PBEsol run on Pt [#225], atomic H_ads on the (111) face, step-bound H* with 1 Pt of the edge row in its first shell, 1 H* per 8.3 Å of close-packed B step (triangular microfacet), unreconstructed vicinal (332), 12.8 Å terraces (remark: not checked against measurements; on a coarse k-mesh; may be a saddle) finished: energy above the most favorable binding site at the step = 0.12 eV
LDA run on perovskite LaScO3, (001) film at -2% biaxial strain, space group P21/m, pseudocubic axes a ≤ b (remark: the same calculation in PBEsol on the r2SCAN+rVV10 structure missed its lab check) finished: a-axis high-frequency permittivity ε∞ = 5.17, relative permittivity at optical frequencies for E ∥ b = 5.03, ε∞ along c = 5.18
rev-vdW-DF2 run on CH₂CHCH* → CHCHCH* + H* on the Si-terminated tetragonal MoSi₂(112) surface (remark: not checked against measurements) finished: reaction energy with each species adsorbed separately = 0.35 eV
RPBE//rev-vdW-DF2 run on CH₂C(C)O* → CH₂CO* + C* on Rh(111) (remark: not checked against measurements) finished: reaction energy with each species adsorbed separately = -0.27 eV
r2SCAN+rVV10 run on GaN (wurtzite), Ca content 16.7% and Ti content 16.7% of cation sites, (0001) growth plane, -2% biaxial strain, one quasi-random Ga₃₂Ca₈Ti₈N₄₈ simulation cell, free of domain walls (remark: not checked against measurements) finished: e33 = 0.76 C/m2, e31 = -0.62 C/m2, e15 = -0.41 C/m2, e31,f = -0.95 C/m2
ωB97M-V//ωB97X-D3(BJ) run on gaseous InBr2I, name: dibromoiodoindium (remark: not checked against measurements; probably a little low, as the bonds to iodine come out too short) finished: EA_vert = 1.20 eV, anion vertical electron detachment energy (VEDE) = 3.30 eV
r2SCAN+rVV10 run on amorphous SiO₂ network averaging 1/6 OH group per Si atom (model stoichiometry Si₃₆O₇₅H₆), reaction Si-O + NH3 → Si-NH2 + H-O of one molecule with one Si-O bond, at one 1.62 Å bond picked for a low product, with the attacked Si bonded to 4 O, and the leaving O to 2 Si at an angle of 152° to the bond, with the molecule beside it, before it reacts (remark: the glass is a bond-switching model) finished: distance of the departing oxygen atom from the attacked silicon atom = 1.62 angstrom, interatomic distance from the attacked Si center to the N of the reacting molecule = 4.44 angstrom, N–H distance (N from the molecule, H the transferred atom) = 1.02 angstrom, d(O_leaving–H_transferred) = 5.44 angstrom
CCSD(T)//ωB97X-D3(BJ) run on gas-phase dissociation OSiMe3 → SiMe3 + O, parent molecule: trimethylsiloxyl radical (remark: not checked against measurements) finished: 0 K bond dissociation energy = 4.90 eV
scalar-relativistic r2SCAN run on an isolated pair of neutral N and Al atoms, lowest electronic state found finished: ΔE from the lowest to the next-lowest electronic configuration found at R = 0.07 Å = 0.29 eV, ΔE from the lowest to the next-lowest electronic configuration found at R = 0.1 Å = 0.72 eV, ΔE from the lowest to the next-lowest electronic configuration found at R = 0.125 Å = 0.22 eV, ΔE from the lowest to the next-lowest electronic configuration found at R = 1.1 Å = 0.96 eV, ΔE from the lowest to the next-lowest electronic configuration found at R = 1.2 Å = 0.74 eV, ΔE from the lowest to the next-lowest electronic configuration found at R = 1.3 Å = 0.72 eV
B2GP-PLYP-D3(BJ)//ωB97X-D3(BJ) run on dissociation of gaseous C₂H₅F into CH₂F and CH₃, parent molecule: fluoroethane (remark: not checked against measurements) finished: 0 K bond dissociation energy = 3.83 eV
DD-PBE0 on r2SCAN geometries run on interstitial Cd in OSG (SiCOH) (a quarter of bridging linkages CH₂), q = +1, midgap Fermi level, mean over the most stable site in each supercell (remark: not checked against measurements; the glass is a bond-switching model) finished: solution energy relative to a free cadmium atom = 1.06 eV
CCSD(T)//ωB97X-D3(BJ) run on the gas-phase ligand exchange Al(CH3CH(CH3)O)(CH3)2 + AlCl3 → Al(CH3)2Cl + Al(CH3CH(CH3)O)Cl2 (remark: not checked against measurements) finished: ΔH of reaction at 298 K = -13.7 kJ mol⁻¹
PBE0-D3(BJ) on r2SCAN+rVV10 geometries run on glassy SiO₂, reaction Si-O + NH3 → Si-NH2 + H-O of one molecule with one Si-O bond, single typical site: bond length 1.63 Å, Si under attack with 4 O neighbors, departing O with 2 Si neighbors and a bond angle of 125° (remark: the same calculation in r2SCAN+rVV10 missed its lab check on reaction energies; a learned potential made the glass; other bonds change too) finished: energy of the product minus that of the free molecule plus the empty glass = 0.95 eV
PBE0-D3(BJ)//ωB97X-D3(BJ) run on the gas-phase dissociative electron attachment e⁻ + ReH3 → ReH2 + H⁻ (remark: not checked against measurements; a ground state's spin is unsure) finished: 0 K thermochemical limit for the reaction = 2.01 eV
PBEsol run on TaN [Fm-3m], randomly placed O atoms on N sites, 12.0 per 100 lattice sites, or 24% of the N sites (remark: the perfect host distorts too; part may come from the host's own distortion; the lattice partly rebuilt itself on relaxing; a cell changed shape, which a film might not allow) finished: RMS atomic displacement from lattice sites = 0.41 angstrom, largest principal strain against the perfect crystal at equal volume (in any cell, uncertain by up to 2 points) = 16.9 %
scalar-relativistic ωB97M-V run on an isolated pair of neutral S and Mn atoms, lowest electronic state found, relative to the separate atoms (remark: not checked against measurements) finished: interaction energy at a separation of 0.2 Å = 7684.6 eV, interaction energy at a separation of 0.25 Å = 4896.9 eV, interaction energy at a separation of 0.3 Å = 3206.0 eV, interaction energy at a separation of 0.35 Å = 2180.2 eV, interaction energy at a separation of 0.4 Å = 1531.9 eV, interaction energy at a separation of 0.45 Å = 1103.2 eV
HSE06 on r2SCAN geometries run on amorphous InGaZnO4 (cooled at 270 K/ps), Ga atom (bonded to 4 O at 1.80 to 1.92 Å) (the higher in coupling of 2 such), defect-free, quenched sample 2 (remark: such values missed their lab check; a learned potential made the glass) finished: ⁷¹Ga QCC (C_Q) = 17.2 MHz
r2SCAN run on H interstitial in amorphous In-Ga-O (In:Ga = 3:1), charge state -1, H forms a hydroxyl on an O with two In neighbours (2.14, 2.31 Å), nearest other O 2.55 Å from H (remark: a learned potential made the glass; this method's wavenumbers just missed their lab check) finished: ω(O-H), harmonic stretch = 3711 1/cm, bond length d(O-H) = 0.968 angstrom, Bader charge of the hydrogen atom = 0.57 e
CCSD(T)//ωB97X-D3(BJ) run on dissociation of gaseous ZrCl(OH)₃ into ZrCl(OH)₂ and OH (remark: not checked against measurements) finished: 0 K bond dissociation energy = 5.43 eV
RPBE-D3//r2SCAN+rVV10 run on AlCl₃ on Si(111) terminated by one CH₃ group per surface Si atom, adsorbed without dissociation, 0.87/nm² (remark: not checked against measurements) finished: energy of adsorption from half an isolated Al₂Cl₆ molecule = 0.07 eV
RPBE ΔSCF on r2SCAN+rVV10 geometries run on Ru(0001), with a quarter layer of O in hcp hollows (2×2), O atom (bonded to C, and to Ru of the surface) of intact adsorbed CF3COOH, coverage 0.99 per nm² (remark: not checked against measurements) finished: O 1s CLS vs. C-bonded O in gas-phase CF₃COOH (WF of the adsorbate-free surface added) = -2.06 eV
a collision-limit estimate on CCSD(T)//PBE0-D3(BJ) run on gas-phase reaction LiH → Li + H (remark: not checked against measurements) finished: upper-bound log10 k(p→∞) at 200 °C, with k in s⁻¹ = -11.3, upper-bound log10 k(p→∞) at 300 °C, with k in s⁻¹ = -6.7, upper-bound log10 k(p→∞) at 400 °C, with k in s⁻¹ = -3.5
r2SCAN+rVV10 run on one Na atom on a free-standing h-BN monolayer with a four-atom vacancy (one N atom plus its three nearest neighbors removed), transition-state structure for through-plane migration across the sheet finished: sheet deformation energy = 0.32 eV
HSE06 run on Hf₀.₅Zr₀.₅O₂-on-SiO₂ dielectric stack on the (001) surface of silicon, Si atom (bonded to 4 O at 1.60 to 1.65 Å; 2.5 Å into the amorphous SiO2 from the Si/SiO2 interface at the channel's lower face) in a stack (remark: one small model of the interface) finished: ground-state intrinsic atomic orbital (IAO) charge on the silicon atom = 1.80 e
LAK on r2SCAN geometries run on amorphous phase of In-Ga-Zn-O with 10:1:1 cation stoichiometry, O atom (bonded to 4 In; 2.63 Å from the defect) at interstitial H (charge -1; as H on metal; nearest metals In at 1.9 Å, In at 2.2 Å, In at 2.6 Å, In at 3.2 Å and In at 3.3 Å) (remark: such values missed their lab check; a learned potential made the glass; usually not the lowest form at this charge) finished: oxygen-17 quadrupolar coupling C_Q = -2.83 MHz
PBEsol on r2SCAN geometries run on amorphous AlN with one added Sn atom, charge state 0, ground-state site in each structural model, averaged over models (remark: not checked against measurements; a learned potential made the glass; the glass settled further in some cells) finished: E_sol (ref. bulk Sn) = 2.17 eV, solution energy relative to a free tin atom = -1.40 eV
CCSD(T)//ωB97X-D3(BJ) run on gas-phase dissociation PH2(OiPr) → PH(OiPr) + H (remark: not checked against measurements) finished: 0 K bond dissociation energy = 3.26 eV
ωB97M-V//ωB97X-D3(BJ) run on gas-phase dissociative electron attachment e⁻ + SiMe2(vinyl) → SiMe(vinyl) + CH3⁻ (remark: not checked against measurements) finished: 0 K thermochemical limit for the reaction = 2.47 eV
ωB97M-V/SMD//B3LYP-D4 run on aqueous cleavage of the Si-Ge bond of Si(OSiH3)2(GeH3)-GeH3 (a cluster model of SiGe under its native oxide) by F⁻, 3 additional explicit water molecules, 1 M etchant, associative mechanism (remark: this method missed its lab check; rough, as its top isn't a saddle; ωB97M-V's barriers for Ge and SiGe are far above those from measured etch rates) finished: ΔG‡(25 °C, largest rise from reactants or any earlier minimum) = 42.6 kJ mol⁻¹, decadic logarithm of the Eyring–Polanyi rate per bond in s⁻¹ at 25 °C with etchant at 1 mol dm⁻³ = 5.3
r2SCAN run on a-InZnO (In:Zn = 1:1), O atom (bonded to 2 In and 1 Zn; 3.25 Å from the defect) at an O vacancy (charge 0; the missing O was bonded to 2 In and 1 Zn; nearest metals In at 1.7 Å, Zn at 2.0 Å, In at 2.2 Å, In at 3.1 Å and Zn at 3.8 Å) (remark: such values missed their lab check; a learned potential made the glass) finished: oxygen-17 quadrupolar coupling C_Q = 2.65 MHz, asymmetry ηQ of the quadrupole coupling tensor = 0.26
rev-vdW-DF2 run on Al/Ni-terminated NiAl(110) with an adlayer of Ni atoms, supercell area of 0.94 nm² finished: work function of the adsorbate-covered surface at 1.1 per nm² = 4.69 eV, mean net charge per adsorbate from Bader analysis, coverage 1.1 per nm² = -0.66 e, work function of the adsorbate-covered surface at 17.0 per nm² = 5.16 eV, mean net charge per adsorbate from Bader analysis, coverage 17.0 per nm² = -0.36 e, work function of the adsorbate-covered surface at 19.2 per nm² = 5.13 eV, mean net charge per adsorbate from Bader analysis, coverage 19.2 per nm² = -0.32 e
HSE06 run on oxygen vacancy (V_O) in amorphous indium gallium zinc oxide with In:Ga:Zn = 3:1:1, structure 7, 168 atoms per cell, EF = EC, μ = ½E(O₂) (remark: a learned potential made the glass; not checked against measurements; the highest saddle's energy is only estimated; corrected for the glass's own relaxation) finished: E_f + Em (lowest formation energy, long-range migration barrier), q = +2 = 2.44 eV